tetragonal VCeAsO (space group P4/nmm, No. 129) by DFT (r2SCAN) -> Ce 5d PDOS at EF (states/eV/Ce atom) 0.10, Ce 4f PDOS at EF (states/eV/Ce atom) 1.46, V 3d PDOS at EF (states/eV/V atom) 0.55, As 4s PDOS at EF (states/eV/As atom) 0.002, As 4p PDOS at EF (states/eV/As atom) 0.049, O 2p PDOS at EF (states/eV/O atom) 0.039
La2YbNiPt2Pb3 (space group Amm2) by DFT (r2SCAN) -> Pb 6s PDOS at EF (states/eV/Pb atom) 0.030, Pb 6p PDOS at EF (states/eV/Pb atom) 0.41
tetragonal AlPd₅P (space group P4/mmm, No. 123) by DFT (r2SCAN) -> Pd 4d PDOS at EF (states/eV/Pd atom) 0.093, Al 3p PDOS at EF (states/eV/Al atom) 0.13, P 3p PDOS at EF (states/eV/P atom) 0.18
MgTi2Pd4Zn (space group R-3m) by DFT (r2SCAN) -> Ti 3d PDOS at EF (states/eV/Ti atom) 1.54, Pd 4d PDOS at EF (states/eV/Pd atom) 0.30, Zn 3d PDOS at EF (states/eV/Zn atom) 0.007
monoclinic La₄COS₂ (space group P2/m, No. 10) by DFT (r2SCAN) -> La 5d PDOS at EF (states/eV/La atom) 0.59, La 4f PDOS at EF (states/eV/La atom) 0.095, C 2p PDOS at EF (states/eV/C atom) 0.12, O 2p PDOS at EF (states/eV/O atom) 0.037, S 3p PDOS at EF (states/eV/S atom) 0.061
monoclinic Ga₄In₃Zn₂ (space group C2/m, No. 12) by DFT (r2SCAN) -> Zn 3d PDOS at EF (states/eV/Zn atom) 0.011, In 5s PDOS at EF (states/eV/In atom) 0.15, In 5p PDOS at EF (states/eV/In atom) 0.27, Ga 4s PDOS at EF (states/eV/Ga atom) 0.079, Ga 4p PDOS at EF (states/eV/Ga atom) 0.34
tetragonal Y₅Sb₄S (space group I4/m, No. 87) by r²SCAN+rVV10 -> Y 4d PDOS at EF (states/eV/Y atom) 0.33, Sb 5s PDOS at EF (states/eV/Sb atom) 0.002, Sb 5p PDOS at EF (states/eV/Sb atom) 0.074, S 3p PDOS at EF (states/eV/S atom) 0.031
triclinic Bi₂Au₃Pd₂ (space group P1̄, No. 2) by DFT (r2SCAN) -> Pd 4d PDOS at EF (states/eV/Pd atom) 0.30, Au 5d PDOS at EF (states/eV/Au atom) 0.091, Bi 6s PDOS at EF (states/eV/Bi atom) 0.036, Bi 6p PDOS at EF (states/eV/Bi atom) 0.58
tetragonal Ga₂In (space group I4/mmm, No. 139) by DFT (r2SCAN) -> In 5s PDOS at EF (states/eV/In atom) 0.13, In 5p PDOS at EF (states/eV/In atom) 0.22, Ga 4s PDOS at EF (states/eV/Ga atom) 0.11, Ga 4p PDOS at EF (states/eV/Ga atom) 0.27
orthorhombic Pd₆NiTa₂ (space group Fmmm, No. 69) by DFT (r2SCAN) -> Ta 5d PDOS at EF (states/eV/Ta atom) 1.45, Ni 3d PDOS at EF (states/eV/Ni atom) 0.58, Pd 4d PDOS at EF (states/eV/Pd atom) 0.34
monoclinic PdY₃Si₃ (space group C2/m, No. 12) by DFT (r2SCAN) -> Y 4d PDOS at EF (states/eV/Y atom) 0.69, Pd 4d PDOS at EF (states/eV/Pd atom) 0.19, Si 3p PDOS at EF (states/eV/Si atom) 0.23
orthorhombic PtSr₃Ba₆ (space group Cmcm, No. 63) by DFT (r2SCAN) -> Ba 5d PDOS at EF (states/eV/Ba atom) 0.76, Sr 4d PDOS at EF (states/eV/Sr atom) 0.66, Pt 5d PDOS at EF (states/eV/Pt atom) 0.043
Ba3Ga2Sn2 (space group Immm) by DFT (r2SCAN) -> Ba 5d PDOS at EF (states/eV/Ba atom) 0.44, Ga 4s PDOS at EF (states/eV/Ga atom) 0.037, Ga 4p PDOS at EF (states/eV/Ga atom) 0.21, Sn 5s PDOS at EF (states/eV/Sn atom) 0.005, Sn 5p PDOS at EF (states/eV/Sn atom) 0.14
orthorhombic Al₃Ba (space group Pmma, No. 51) by DFT (r2SCAN) -> Ba 5d PDOS at EF (states/eV/Ba atom) 0.34, Al 3p PDOS at EF (states/eV/Al atom) 0.20
monoclinic Ga₂AgSr₈ (space group Cm, No. 8) by DFT (r2SCAN) -> Sr 4d PDOS at EF (states/eV/Sr atom) 0.58, Ag 4d PDOS at EF (states/eV/Ag atom) 0.016, Ga 4s PDOS at EF (states/eV/Ga atom) 0.018, Ga 4p PDOS at EF (states/eV/Ga atom) 0.84
rhombohedral Mn₄VHf (space group R3m, No. 160) by DFT (r2SCAN) -> Hf 5d PDOS at EF (states/eV/Hf atom) 0.66, V 3d PDOS at EF (states/eV/V atom) 0.81, Mn 3d PDOS at EF (states/eV/Mn atom) 0.58
AcH2 (space group Fm-3m) by DFT (r2SCAN) -> Ac 6d PDOS at EF (states/eV/Ac atom) 0.70, Ac 5f PDOS at EF (states/eV/Ac atom) 0.10, H 1s PDOS at EF (states/eV/H atom) 0.006
tetragonal Ni₂Sc₂Y (space group P4/mbm, No. 127) by DFT (r2SCAN) -> Y 4d PDOS at EF (states/eV/Y atom) 1.18, Sc 3d PDOS at EF (states/eV/Sc atom) 0.89, Ni 3d PDOS at EF (states/eV/Ni atom) 0.36
tetragonal Ru₂TaHf (space group P4/mmm, No. 123) by DFT (r2SCAN) -> Hf 5d PDOS at EF (states/eV/Hf atom) 0.31, Ta 5d PDOS at EF (states/eV/Ta atom) 0.82, Ru 4d PDOS at EF (states/eV/Ru atom) 0.67
orthorhombic In₅Au₆ (space group Cmmm, No. 65) by DFT (r2SCAN) -> Au 5d PDOS at EF (states/eV/Au atom) 0.078, In 5s PDOS at EF (states/eV/In atom) 0.15, In 5p PDOS at EF (states/eV/In atom) 0.37
tetragonal Zn₄IrZr₅ (space group P4/mmm, No. 123) by DFT (r2SCAN) -> Zr 4d PDOS at EF (states/eV/Zr atom) 0.57, Ir 5d PDOS at EF (states/eV/Ir atom) 0.54, Zn 3d PDOS at EF (states/eV/Zn atom) 0.008
tetragonal Co₃MoTi₄ (space group P4/mmm, No. 123) by DFT (r2SCAN) -> Ti 3d PDOS at EF (states/eV/Ti atom) 0.67, Mo 4d PDOS at EF (states/eV/Mo atom) 1.02, Co 3d PDOS at EF (states/eV/Co atom) 0.21
tetragonal Ga₂IrRhBa (space group P4/nmm, No. 129) by DFT (r2SCAN) -> Ba 5d PDOS at EF (states/eV/Ba atom) 0.31, Rh 4d PDOS at EF (states/eV/Rh atom) 0.30, Ir 5d PDOS at EF (states/eV/Ir atom) 0.48, Ga 4s PDOS at EF (states/eV/Ga atom) 0.062, Ga 4p PDOS at EF (states/eV/Ga atom) 0.36
Sc5Al2 (space group R-3m) by DFT (r2SCAN) -> Sc 3d PDOS at EF (states/eV/Sc atom) 0.96, Al 3p PDOS at EF (states/eV/Al atom) 0.28
monoclinic WTl₂CsBr₈ (space group P2/m, No. 10) by r²SCAN+U+rVV10 -> Tl 6s PDOS at EF (states/eV/Tl atom) 0.18, Tl 6p PDOS at EF (states/eV/Tl atom) 0.006, W 5d PDOS at EF (states/eV/W atom) 0.041, Br 4p PDOS at EF (states/eV/Br atom) 0.10
hexagonal HfLa₃Sb₅ (space group P6₃/mcm, No. 193) by r²SCAN+rVV10 -> La 5d PDOS at EF (states/eV/La atom) 0.18, La 4f PDOS at EF (states/eV/La atom) 0.069, Hf 5d PDOS at EF (states/eV/Hf atom) 0.36, Sb 5s PDOS at EF (states/eV/Sb atom) 0.008, Sb 5p PDOS at EF (states/eV/Sb atom) 0.30
monoclinic Al₃Pd₂Sr₄ (space group C2/m, No. 12) by DFT (r2SCAN) -> Sr 4d PDOS at EF (states/eV/Sr atom) 0.55, Pd 4d PDOS at EF (states/eV/Pd atom) 0.20, Al 3p PDOS at EF (states/eV/Al atom) 0.55
orthorhombic AuIr₅Y₆ (space group Immm, No. 71) by DFT (r2SCAN) -> Y 4d PDOS at EF (states/eV/Y atom) 0.30, Ir 5d PDOS at EF (states/eV/Ir atom) 0.37, Au 5d PDOS at EF (states/eV/Au atom) 0.098
triclinic FeLaSi₂ (space group P1̄, No. 2) by DFT (r2SCAN) -> La 5d PDOS at EF (states/eV/La atom) 0.37, La 4f PDOS at EF (states/eV/La atom) 0.073, Fe 3d PDOS at EF (states/eV/Fe atom) 0.74, Si 3p PDOS at EF (states/eV/Si atom) 0.16
tetragonal ZnPd₂Mg (space group P4/mmm, No. 123) by DFT (r2SCAN) -> Pd 4d PDOS at EF (states/eV/Pd atom) 0.091, Zn 3d PDOS at EF (states/eV/Zn atom) 0.008
tetragonal AuSrGe₃ (space group I4mm, No. 107) by DFT (r2SCAN) -> Sr 4d PDOS at EF (states/eV/Sr atom) 0.13, Au 5d PDOS at EF (states/eV/Au atom) 0.068, Ge 4s PDOS at EF (states/eV/Ge atom) 0.040, Ge 4p PDOS at EF (states/eV/Ge atom) 0.27
V2Pd8Al (space group C2/m) by DFT (r2SCAN) -> V 3d PDOS at EF (states/eV/V atom) 1.78, Pd 4d PDOS at EF (states/eV/Pd atom) 0.40, Al 3p PDOS at EF (states/eV/Al atom) 0.31